First-principles data

DFT-PBEsol gives WSiAs in P4/nmm (on the lattice of NbSiAs) a mean distance to the nearest neighbour of 2.578 Å and a mean distance from the W site to its 9 nearest neighbours of 2.673 Å. DFT-PBE gives HgGa2S4 in I-4 (on the lattice of HgGa2Se4) a mean distance to the nearest neighbour of 2.404 Å and a mean distance from the S site to its 3 nearest neighbours of 2.465 Å. DFT-PBEsol gives CuGa5Se8 in P-42m a mean distance to the nearest neighbour of 2.404 Å, a lattice constant a of 5.423 Å, a lattice constant c of 11.02 Å and a mean distance from the Ga site to its 4 nearest neighbours of 2.434 Å. DFT-PBEsol gives hcp Co in P63/mmc (+2.4% biaxial strain in the (0001) plane, other dimensions held) a mean distance to the nearest neighbour of 2.455 Å, a shortest distance from Co to its first shell of neighbours of 2.455 Å and a longest distance from Co to its first shell of neighbours of 2.513 Å. DFT-PBEsol gives CaMgGe2Si2 in R3m (-4.5% uniaxial strain along [1-100], other dimensions held) a mean distance to the nearest neighbour of 2.551 Å, a shortest distance from Ge to its first shell of neighbours of 2.421 Å and a longest distance from Ge to its first shell of neighbours of 2.450 Å. DFT-PBE predicts that beta-Mn₂V₂O₇ in #12 (+2.4% strain along [010], no Poisson relaxation) has a mean distance to the nearest neighbour of 1.822 Å, a shortest distance from V to its first shell of neighbours of 1.747 Å and a longest distance from V to its first shell of neighbours of 1.808 Å. DFT-PBEsol gives ordered In₀.₅Ga₀.₅P in #156 (+2.4% (0001) biaxial strain, out-of-plane dimension fixed) a mean distance to the nearest neighbour of 2.438 Å, a shortest distance from P to its first shell of neighbours of 2.378 Å and a longest distance from P to its first shell of neighbours of 2.570 Å. DFT-PBEsol gives MoGeSi in #107 (+2.4% (110) biaxial strain, out-of-plane dimension fixed) a mean distance to the nearest neighbour of 2.636 Å, a shortest distance from Si to its first shell of neighbours of 2.625 Å and a longest distance from Si to its first shell of neighbours of 2.825 Å. DFT-PBEsol predicts that Ir₂PtCuAl₈ intermetallic in #21 (+2.4% strain along [001], no Poisson relaxation) has a mean distance to the nearest neighbour of 2.600 Å, a shortest distance from Pt to its first shell of neighbours of 2.596 Å and a longest distance from Pt to its first shell of neighbours of 2.622 Å. DFT (LDA) predicts that Sb₂GaAs₃ in #119 (in the unit cell of In₂GaAs₃) has a mean distance to the nearest neighbour of 2.508 Å and a mean distance from the Sb site to its 4 nearest neighbours of 2.659 Å. r2SCAN+D3(BJ) gives CdO in P3221 (on the lattice of HgO) a mean distance to the nearest neighbour of 2.307 Å and a mean distance from the Cd site to its 2 nearest neighbours of 2.307 Å. DFT-PBEsol predicts that AuCu3-type ScIn₃ (in the unit cell of YIn₃) has a mean distance to the nearest neighbour of 3.229 Å and a mean distance from the Sc site to its 12 nearest neighbours of 3.229 Å. DFT-PBE gives GaN in I-4m2 (on the lattice of MnN) a mean distance to the nearest neighbour of 1.863 Å and a mean distance from the Ga site to its 4 nearest neighbours of 1.863 Å. DFT-PBEsol gives hexagonal antiperovskite NaBa₃N (-3% (10-10) biaxial strain, out-of-plane dimension fixed) a mean distance to the nearest neighbour of 2.952 Å, a shortest distance from Ba to its first shell of neighbours of 2.671 Å and a longest distance from Ba to its first shell of neighbours of 2.681 Å. DFT-r2SCAN gives LaAg₂ intermetallic in #191 (in the unit cell of LaCu₂) a mean distance to the nearest neighbour of 2.705 Å and a mean distance from the Ag site to its 3 nearest neighbours of 2.485 Å. rev-vdW-DF2 gives tungsten tin selenide (WSnSe₄) in #187 (+2.4% (0001) biaxial strain, out-of-plane dimension fixed) a mean distance to the nearest neighbour of 2.675 Å, a shortest distance from Se to its first shell of neighbours of 2.615 Å and a longest distance from Se to its first shell of neighbours of 2.735 Å.